trigonal sodium indium double tungstate [P-3m1, no. 164]; GGA-PBEsol; θD from the mean sound velocity: 213.5 K
CaIn2Se4 [I422]; r²SCAN (remark: without LO-TO splitting); ω_max(Γ): 248 cm^-1
In3AlN4 [R3m]; PET-MAD-S 1.6 (machine-learned potential) (remark: without LO-TO splitting); ω_max(Γ): 763 cm^-1
cubic NbRu2Zr [Fm-3m, no. 225]; TM; cell volume per atom: 16.4 A^3/atom